r2SCAN predicts that Bi$_{3}$NiCo$_{2}$La$_{9}$ in P$\bar{3}$m1, #164 (+1.2% uniaxial strain along [1-100]) has a unit cell dimension a of 7.604 Å, a c lattice constant of 9.352 Å, a mass per unit volume of 7.379 g/cm3, an avg. NN distance r$_{NN}$ of 2.805 Å, a minimum first-shell coordination distance d$_{min}$ of Co of 2.595 Å and a longest Co bond length in the first coordination shell of 2.825 Å.